Computed values

With WC, we obtain for CaAuZn2 [R3m] a D(E) averaged from about 0.2 eV below to about 0.2 eV above E_F of 0.464 states/eV per atom and an average Fermi velocity of 7.259 10⁵ m/s.
With r2SCAN+SOC, we obtain for Ba2ZrNbO6 [Fm-3m] (at 2 GPa) a D(E) averaged from about 0.2 eV below to about 0.2 eV above E_F of 0.217 states/eV per atom.
With DFT-PBEsol, we obtain for Zr2Ti2GeSi [P4mm] (+1% biaxial strain in the (001) plane) a D(E) averaged from about 0.2 eV below to about 0.2 eV above E_F of 0.880 states/eV per atom, a ΔE vs. the undeformed cell of 2.981 meV per atom and a direction-averaged in-plane stress σ_ip (positive for tension) of 2.653 GPa.
With DFT-PBEsol, we obtain for MgHf3O4 [Pm-3m] a D(E) averaged from about 0.2 eV below to about 0.2 eV above E_F of 0.533 states/eV per atom.
Calculations on OsOCl2 [Immm] with DFT (LDA) yield a D(E) averaged from about 0.2 eV below to about 0.2 eV above E_F of 0.221 states/eV per atom and an average Fermi velocity of 8.062 10⁵ m/s.
With rev-vdW-DF2, we obtain for In2B2AsSb3 [Pmm2] a D(E) averaged from about 0.2 eV below to about 0.2 eV above E_F of 0.168 states/eV per atom.
Calculations on Mo2GaC MAX phase [P63/mmc] (-1% uniaxial strain along [1-100]) with LAK yield a D(E) averaged from about 0.2 eV below to about 0.2 eV above E_F of 0.508 states/eV per atom.
Calculations on Nb5Ru [P4/mmm] with HSEsol yield a D(E) averaged from about 0.2 eV below to about 0.2 eV above E_F of 0.646 states/eV per atom.
Calculations on LaCu2Zn2B [P4/mmm] with AM05 yield a D(E) averaged from about 0.2 eV below to about 0.2 eV above E_F of 0.573 states/eV per atom.
With DFT-PBEsol, we obtain for Heusler Co2MnTi [Fm-3m] a D(E) averaged from about 0.2 eV below to about 0.2 eV above E_F of 0.518 states/eV per atom, an average Fermi velocity of 2.981 10⁵ m/s, a spin polarisation of the electronic states near the Fermi level of 53.63 % and a largest local magnetic moment (spin contribution) of 2.985 Bohr magnetons.
Calculations on BaIrRhB2 [I-4m2] with r2SCAN-L yield a D(E) averaged from about 0.2 eV below to about 0.2 eV above E_F of 0.230 states/eV per atom.
With DFT-r2SCAN, we obtain for Nb4Ni [Fmmm] (at 12 GPa) a D(E) averaged from about 0.2 eV below to about 0.2 eV above E_F of 0.890 states/eV per atom.
Calculations on WMoSn [I4/mmm] (+1% biaxial strain in the (001) plane) with optB88-vdW yield a D(E) averaged from about 0.2 eV below to about 0.2 eV above E_F of 0.362 states/eV per atom.
Calculations on YScP2 [R-3m] with DFT (LDA) yield a D(E) averaged from about 0.2 eV below to about 0.2 eV above E_F of 0.134 states/eV per atom.
Calculations on B1 InAs (+2% biaxial strain in the (001) plane) with vdW-DF3-opt2 yield a D(E) averaged from about 0.2 eV below to about 0.2 eV above E_F of 0.622 states/eV per atom, an average Fermi velocity of 7.979 10⁵ m/s, a ΔE vs. the undeformed cell of 7.946 meV per atom and a direction-averaged in-plane stress σ_ip (positive for tension) of 2.687 GPa.
Calculations on Ti3STe5 [P3m1] (on the lattice of Zr3STe5) with DFT-HSE06 yield a D(E) averaged from about 0.2 eV below to about 0.2 eV above E_F of 0.234 states/eV per atom.
With DFT-HSE06, we obtain for SrSi [R-3m] (on the lattice of SrAl) a D(E) averaged from about 0.2 eV below to about 0.2 eV above E_F of 0.681 states/eV per atom and an average Fermi velocity of 5.126 10⁵ m/s.
Calculations on 1T-PtTe2 (+0.5% uniaxial strain along [11-20]) with HSE12+SOC yield a D(E) averaged from about 0.2 eV below to about 0.2 eV above E_F of 0.293 states/eV per atom, an average Fermi velocity of 4.968 10⁵ m/s, a ΔE vs. the undeformed cell of 0.296 meV per atom and a uniaxial stress (+ tensile, − compressive) of 0.547 GPa.
Calculations on WHfS4 [P-6m2] (on the lattice of WMoS4) with HSE06+D3(BJ) yield a D(E) averaged from about 0.2 eV below to about 0.2 eV above E_F of 0.117 states/eV per atom.
With DFT-PBEsol, we obtain for PtGaGe [F-43m] a D(E) averaged from about 0.2 eV below to about 0.2 eV above E_F of 0.331 states/eV per atom, an average Fermi velocity of 9.177 10⁵ m/s, a shear modulus (VRH average) of 25.12 GPa, a Hill-averaged Young's modulus of 70.83 GPa, an elastic modulus C11 of 157.1 GPa and an elastic modulus C12 of 118.0 GPa.
With DFT (LDA), we obtain for ordered Zr0.25Ti0.75N [I4/mmm] a D(E) averaged from about 0.2 eV below to about 0.2 eV above E_F of 0.422 states/eV per atom.
With DFT-HSE06, we obtain for InB3P4 [R3m] (at 10 GPa) a D(E) averaged from about 0.2 eV below to about 0.2 eV above E_F of 0.105 states/eV per atom.
With rSCAN, we obtain for GaAl3N3Sb [Amm2] a D(E) averaged from about 0.2 eV below to about 0.2 eV above E_F of 0.137 states/eV per atom.
Calculations on TaIrCu2 [I4/mmm] with vdW-DF yield a D(E) averaged from about 0.2 eV below to about 0.2 eV above E_F of 0.524 states/eV per atom and an average Fermi velocity of 4.429 10⁵ m/s.
Calculations on ReFeCo [P3m1] with r2SCAN+SOC yield a D(E) averaged from about 0.2 eV below to about 0.2 eV above E_F of 1.039 states/eV per atom, a largest local magnetic moment (spin contribution) of 2.699 Bohr magnetons and a maximum absolute local orbital moment of 0.079 Bohr magnetons.
Calculations on ScV2N2 [Immm] with r2SCAN-L yield a D(E) averaged from about 0.2 eV below to about 0.2 eV above E_F of 0.507 states/eV per atom.
With BEEF-vdW, we obtain for HgHfPd [P4/nmm] (on the lattice of MgHfPd) a D(E) averaged from about 0.2 eV below to about 0.2 eV above E_F of 0.520 states/eV per atom.
Calculations on HfMn3P2 [I4mm] (on the lattice of HfTi3P2) with DFT-r2SCAN yield a D(E) averaged from about 0.2 eV below to about 0.2 eV above E_F of 0.572 states/eV per atom, a spin polarisation of the electronic states near the Fermi level of -4.54 % and a largest local magnetic moment (spin contribution) of 3.950 Bohr magnetons.
Calculations on NiAs-type SnCu [P63/mmc] with DFT-r2SCAN yield a D(E) averaged from about 0.2 eV below to about 0.2 eV above E_F of 0.317 states/eV per atom and an average Fermi velocity of 11.88 10⁵ m/s.
With WC, we obtain for Pt3CuAl2 [P3m1] a D(E) averaged from about 0.2 eV below to about 0.2 eV above E_F of 0.481 states/eV per atom.
With DFT-PBEsol, we obtain for Ge2C3 [Imma] a D(E) averaged from about 0.2 eV below to about 0.2 eV above E_F of 0.145 states/eV per atom.
Calculations on RuCoAl [Cmcm] with DFT-r2SCAN yield a D(E) averaged from about 0.2 eV below to about 0.2 eV above E_F of 0.632 states/eV per atom, a spin polarisation of the electronic states near the Fermi level of -44.28 % and a largest local magnetic moment (spin contribution) of 2.101 Bohr magnetons.